Calculated properties

[PET-OMat-S (machine-learned potential)] CNNbZr (space group No. 123), ε_biax = +0.5% in the (001) plane: energy relative to the unstrained cell = 1.069 meV/atom, mean in-plane stress, positive in tension = 2.852 GPa
[DFT-PBE] Al3As2GaP2 (space group No. 6), +2% biaxial strain in (001), no Poisson relaxation: energy relative to the unstrained cell = 9.309 meV/atom, mean in-plane stress, positive in tension = 3.283 GPa
[PET-OMat-S (machine-learned potential)] ordered ZnS0.8Se0.2 (space group No. 119), ε_biax = -2.4% in the (001) plane: energy relative to the unstrained cell = 6.795 meV/atom, mean in-plane stress, positive in tension = -2.212 GPa
[MACE-MPA-0+D3(BJ) (machine-learned potential)] HfZrS4 (space group P-3m1), -4.5% uniaxial strain along [1-100], other dimensions held: energy relative to the unstrained cell = 23.03 meV/atom, uniaxial stress, positive in tension = -7.702 GPa
[MACE-MPA-0 (machine-learned potential)] ordered Si0.5Sn0.5 (space group No. 44), ε_biax = -1.2% in the (001) plane: energy relative to the unstrained cell = 1.671 meV/atom, mean in-plane stress, positive in tension = -0.821 GPa
[MACE-MPA-0 (machine-learned potential)] β-Fe2O5P, uniaxially strained by +1.6% along [001]: energy relative to the unstrained cell = 1.300 meV/atom, uniaxial stress, positive in tension = 2.243 GPa
[DFT-PBE] ordered Ge0.125Si0.875 (space group No. 115), ε_biax = -3% in the (001) plane: energy relative to the unstrained cell = 20.19 meV/atom, mean in-plane stress, positive in tension = -5.342 GPa
[SevenNet-l3i5 (machine-learned potential)] CoNi4Si10 (space group No. 139), uniaxially strained by -1% along [100]: energy relative to the unstrained cell = 0.287 meV/atom, uniaxial stress, positive in tension = -0.690 GPa
[PET-OMat-S (machine-learned potential)] NbSi4Ti3 (space group No. 47), ε_biax = -2.4% in the (001) plane: energy relative to the unstrained cell = 11.33 meV/atom, mean in-plane stress, positive in tension = -5.013 GPa
[DFT (LDA)] 2H-WSe2 (space group P63/mmc), -1.2% biaxial strain in the (0001) plane: energy relative to the unstrained cell = 4.836 meV/atom, mean in-plane stress, positive in tension = -3.094 GPa
[DFT-r2SCAN] AsBrZn2 (space group No. 160), shear strain of +2.25% between the [0001] and [1-100] directions: energy relative to the unstrained cell = 0.215 meV/atom, shear stress = 0.116 GPa
[DFT (LDA)] rutile HfO2, ε_biax = -1.5% in the (001) plane: energy relative to the unstrained cell = 6.910 meV/atom, mean in-plane stress, positive in tension = -6.274 GPa
[DFT-r2SCAN] ordered Cd0.5Zn0.5O (space group No. 8), ε_biax = -1.5% in the (001) plane: energy relative to the unstrained cell = 2.494 meV/atom, mean in-plane stress, positive in tension = -1.871 GPa
[GFN1-xTB (tight binding)] cubic AsIn (space group No. 216), ε_biax = -1% in the (001) plane: energy relative to the unstrained cell = 0.748 meV/atom, mean in-plane stress, positive in tension = -0.452 GPa
[WC] Cs2F6Pd (space group No. 225), +2% strain along [111], no Poisson relaxation: energy relative to the unstrained cell = 0.724 meV/atom, uniaxial stress, positive in tension = 0.553 GPa
[DFT-PBEsol] AuCuO2Rb6 (space group No. 187), ε_biax = +2.4% in the (0001) plane: energy relative to the unstrained cell = 1.995 meV/atom, mean in-plane stress, positive in tension = 0.423 GPa